Simulation summary

Crystal & Symmetry & System & Method & Remark & Ionization potential [eV] \\
\hline
BaLa2Cr2TiO9 & Cmmm & (110) surface, ending in CrO2 over La, from the bulk band edges & r²SCAN+U & - & 4.98 \\
H2 O3 P1 Rb1 & P2$_1$/c, No. 14 & (010) surface, terminated by H (out of H$_2$O) over Rb (out of RbO), half a layer of P$_2$O$_2$, O (out of RbO), 2 H, O, HO (out of H$_2$O) and O, from the bulk band edges & HSE06 & - & 7.21 \\
HoVO4 & I41/amd & (100) surface, ending in O over HoVO2, from the bulk band edges & r2SCAN & 4f levels left out & 8.02 \\
ordered GeSe$_{0.25}$S$_{0.75}$ & P$\bar{1}$, No. 2 & ($\bar{1}$12) surface, terminated by 2 S over Se, from the bulk band edges & r²SCAN+rVV10 & - & 5.40 \\
Bi1 La3 O3 & C2/m, No. 12 & (010) surface, terminated by Bi1 La3 O3 over Bi1 La3 O3, from the bulk band edges & r2SCAN & - & 2.52 \\
Cu2 Ge1 S4 Sr1 & P3$_2$21, No. 154 & (10$\bar{1}$0) surface, terminated by S over S and Sr, from the bulk band edges & HSE06 & - & 5.55 \\
Ba1 Nb2 O6 & Pmma, No. 51 & (001) surface, terminated by half a layer of O over O, from the bulk band edges & HSE06 & - & 7.65 \\
Cr2 Na2 O7 & P$\bar{1}$, No. 2 & (101) surface, terminated by O over NaO$_2$, from the bulk band edges & HSE06 & - & 8.49 \\
Sr2YTaO6 & I4/m & (001) surface, ending in O over 2 Sr, from the bulk band edges & r2SCAN & - & 4.64 \\
β-K2SO4-type Ba$_2$SiO$_4$ & - & (100) surface, terminated by Ba over 3 O, Si and BaO, from the bulk band edges & r2SCAN & - & 5.30 \\
Hf3 Ni4 Sb4 & I$\bar{4}$2m, No. 121 & (100) surface, terminated by 2 Ni over Hf$_3$Sb$_4$, from the bulk band edges & r2SCAN & - & 4.36 \\
Ba2ZnMoO6 & Fm-3m & (100) surface, ending in O over 2 Ba, from the bulk band edges & r2SCAN & - & 4.06 \\
As1 La1 O3 & P2$_1$/m, No. 11 & (001) surface, terminated by O over As, from the bulk band edges & HSE06 & - & 5.93 \\
Al10Ge2O19 & Cmc21 & (010) surface, ending in AlO2 over Al, from the bulk band edges & HSE06 & - & 8.68 \\
Be2 Ge1 N4 Si1 & I$\bar{4}$, No. 82 & (102) surface, terminated by Be2 Ge1 N4 Si1 over Be2 Ge1 N4 Si1, from the bulk band edges & HSE06 & - & 7.32 \\
Zn2TiO4 & P4322 & (100) surface, ending in half a plane of Zn over 2 O, from the bulk band edges & HSE06 & - & 6.47 \\
ZnSc2Se4 & Fd-3m & (110) surface, ending in half a plane of ScSe2 over ZnScSe2, from the bulk band edges & HSE06 & - & 6.23 \\
SrSiS3 & C2/m & (100) surface, ending in Sr over 2 S, from the bulk band edges & HSE06 & - & 6.63 \\
Al1 N3 Sr3 & P2$_1$/c, No. 14 & (100) surface, terminated by 2 Sr over N, from the bulk band edges & HSE06 & The ionisation energy lies outside the usual range, so it may be wrong & 1.92 \\
Mn1 Na2 O8 S2 & C2/c, No. 15 & (11$\bar{1}$) surface, terminated by half a layer of O over MnO$_3$, from the bulk band edges & HSE06 & - & 7.83 \\
F6 Mn1 Sn1 V1 & P$\bar{3}$1c, No. 163 & (10$\bar{1}$2) surface, terminated by 2 F over 2 F and MnV, from the bulk band edges & HSE06 & - & 4.88 \\
Cu3 O4 P1 & P$\bar{3}$m1, No. 164 & (0001) surface, terminated by 3 O over 3 Cu, from the bulk band edges & r2SCAN & - & 4.91 \\
Cr1 P4 & C2/c, No. 15 & (13$\bar{1}$) surface, terminated by P over 2 P, from the bulk band edges & r2SCAN & - & 4.76 \\
As4 Ca3 Ga2 & Pnnm, No. 58 & (100) surface, terminated by half a layer of Ca over Ga, from the bulk band edges & r2SCAN & - & 3.57 \\